Calculated properties

a collision-limit estimate on CCSD(T)//PBE0-D3(BJ) gives the gas-phase reaction HfCl3(NMe2) → HfCl3 + NMe2 (remark: not checked against measurements) a log10 of an upper bound on the high-pressure rate constant in s⁻¹ (200 °C) of -26.2, a log10 of an upper bound on the high-pressure rate constant in s⁻¹ (300 °C) of -18.4 and a log10 of an upper bound on the high-pressure rate constant in s⁻¹ (400 °C) of -12.8.
r2SCAN+rVV10 predicts that the reaction O-H* + Ru(PhEt)(Et-chd) → O-Ru(PhEt)(Et-chd·H)* (Ru(PhEt)(Et-chd) = (1-ethyl-1,4-cyclohexadiene)(ethylbenzene)ruthenium) at a full inhibitor layer of bis(dimethylamino)dimethylsilane (bound by SiMe2(NMe2)2 + H* → SiC4H12N* + C2H7N; 0.7 per nm²) on methylated amorphous SiO$_2$ with 2.8 × 10¹⁴ Si-CH$_3$/cm² and 1.4 × 10¹⁴ OH/cm² (SiOCH model) (simulation cell cross-section 1.45 nm²) (remark: not checked against measurements; one patch of a glass that a learned potential made; the slab may have a lower form) has a transition-state energy (relative to the separated reactants) of 1.14 eV, an activation barrier (from the adsorbed state) of 1.86 eV, a shift of the transition-state energy by the inhibitor (inhibited less uninhibited surface, each at its best site) of 0.66 eV and a reaction energy (from the separated reactants to the adsorbed products) of -0.13 eV.
ωB97X-D3(BJ) predicts that the transition state for the gas-phase abstraction reaction SiHCl$_3$ + SiH$_3$ → SiHCl$_2$ + SiH$_3$Cl (reaction path with 2S+1 = 2) has a Si-Cl distance (breaking bond) of 2.39 Å, a Si-Cl Mayer bond order (breaking bond) of 0.60, a Si-Cl distance (forming bond) of 2.42 Å and a Si-Cl Mayer bond order (forming bond) of 0.54.
HSE predicts that an interstitial calcium atom in bixbyite indium oxide (minimum-energy geometry along the jump path) (remark: not checked against measurements) has a lowest principal value of the elastic dipole (positive if it expands the crystal) (charge +2, Fermi level at the valence band top) of 16.8 eV, a middle principal value of the elastic dipole (positive if it expands the crystal) (charge +2, Fermi level at the valence band top) of 16.8 eV and a highest principal value of the elastic dipole (positive if it expands the crystal) (charge +2, Fermi level at the valence band top) of 17.4 eV.
r2SCAN+rVV10 gives SiH$_2$I$_2$ adsorbed on the bare (110) facet of W (intact molecule, surface coverage 0.88 nm^-2) (remark: at best metastable, as a reacted form is lower in r2SCAN+rVV10) a net Bader charge on the adsorbate of -0.83 e and a work function change on adsorption of -0.38 eV.
CCSD(T)//ωB97X-D3(BJ) predicts that the gas-phase DEA reaction BBrI + e⁻ → BI⁻ + Br (remark: not checked against measurements) has a thermochemical threshold energy at 0 K of 2.23 eV.
r2SCAN+rVV10 predicts that HfCp(NMe2)3 adsorbed on hydroxylated monoclinic HfO2(-111), with 2.3 terminal OH and 2.3 bridging OH per nm² (intact molecule, surface coverage 0.76 nm^-2) (remark: not checked against measurements) has an adsorption energy (negative if bound) of -1.42 eV.
rev-vdW-DF2 predicts that MoO$_2$(NH$_3$)Cl* decomposition to MoO$_2$(NH$_3$)* + Cl* over Mo/N-terminated β-Mo$_2$N(001) (remark: this method puts whole depositions too far uphill) has a reaction energy (each species adsorbed separately) of -0.29 eV.
harmonic transition-state theory on r2SCAN+rVV10//rev-vdW-DF2 predicts that the reaction Ni(CH3N(CH2)CH2CH(CH3)O)* → Ni* + CH3N(CH2)CH2CH(CH3)O* on Ni-terminated δ-Ni2Si(100) (axes b < a < c) (remark: the same calculation in rev-vdW-DF2 missed its lab check on barriers; the barrier may be too low, as DFT didn't follow the whole path; DFT didn't follow the whole path) has a log10 of the forward rate constant in s⁻¹ (200 °C) of 2.9, a log10 of the forward rate constant in s⁻¹ (300 °C) of 4.7, a log10 of the forward rate constant in s⁻¹ (400 °C) of 5.9 and a log10 of the backward rate constant in s⁻¹ (300 °C, per site at unit coverages) of 3.1.
r²SCAN gives an O atom (neighbours Ga at 1.94 Å (which has 4 O), In at 2.25 Å (4 O), In at 2.27 Å (4 O), In at 2.27 Å (6 O); 2.82 Å from the defect) at an O vacancy (charge +1; the missing O was bonded to 2 In and 1 Zn; nearest metals In at 1.9 Å, In at 2.2 Å, Zn at 2.5 Å, Ga at 3.4 Å and Ga at 3.6 Å) in InGaZnO$_4$ (amorphous) (remark: a learned potential made the glass; this form is never the stable one in HSE06) a net s spin on the atom (in its PAW sphere) of 0.014 electrons and a net p spin on the atom (in its PAW sphere) of 0.121 electrons.
scalar-relativistic r2SCAN gives a two-atom system of uncharged Sn and Os in free space (lowest electronic state found, unrestricted calculation) (remark: spin-contaminated, so the true ground state's may differ) a net number of unpaired spins (0.45 Å apart) of 0.00 and a net number of unpaired spins (0.5 Å apart) of 2.
HSE06 on r2SCAN geometries gives a Zn atom (neighbours O at 1.88, 1.92 and 2.03 Å; nearest metal Ga at 2.85 Å; 2.11 Å from the defect) at an O vacancy (charge +1; the missing O was bonded to 2 In and 2 Zn; nearest metals In at 2.0 Å, Zn at 2.1 Å, Zn at 2.3 Å, In at 2.8 Å and Zn at 3.2 Å) in amorphous indium gallium zinc oxide with an atomic ratio of In:Ga:Zn = 1:3:2 (remark: a learned potential made the glass; this form is never the stable one in HSE06) a net s spin on the atom (in its PAW sphere) of 0.012 electrons, a net p spin on the atom (in its PAW sphere) of 0.017 electrons and a net d spin on the atom (in its PAW sphere) of 0.008 electrons.
r2SCAN+rVV10 gives the reaction Zn* + F* + Hhfac(g) → Zn(hfac)* + HF(g) at the added Zn atom (originally bonded to 5 F) on ZnF2(110) with one added ZnF2 unit (1.65 nm² cell) (remark: not checked against measurements) a reaction energy of the ligand's uptake of -0.97 eV.
r2SCAN on r2SCAN+rVV10 geometries gives a surface Ti atom (bonded to 5 N, and to O of the adsorbate; 0.2 Å above the adsorbate-free surface's top heavy atom; one of 2 alike) beside reacted H2O2 (split into 2 × OH (on Ti)) on clean TiN(100) surface (surface concentration Γ = 0.86 nm⁻²) (remark: other products may be lower) a Bader charge of Ti (ground state) of 2.03 e, a Bader charge of Ti (with the core hole, counting its charge) of 1.67 e and a range of the initial-state Ti 2p3/2 shifts over the like atoms (highest less lowest) of 0.06 eV.
HSE06 ΔSCF on r2SCAN geometries gives an interstitial hydrogen atom neighboring a nitrogen atom occupying an oxygen lattice site in rutile tin dioxide (charge 0, atom: Sn with 5 O at 2.06 to 2.08 Å and 1 N at 2.12 Å, 2.1 Å from the defect) (remark: such values missed their lab check, which had only other elements) a core-level Sn 3d binding-energy shift (relative to the perfect crystal) of -0.15 eV.
ωB97M-V/SMD//B3LYP-D4 with no outer waters gives aqueous [MoCl5(H2O)] (octahedral, doublet) an intrinsic atomic orbital charge on Mo of 1.29 e, a mean intrinsic atomic orbital charge per Cl ligand of -0.30 e, an intrinsic atomic orbital charge on the water ligand of 0.22 e, an intrinsic atomic orbital charge on the most positive H of 0.454 e and a spin population on Mo of 0.90.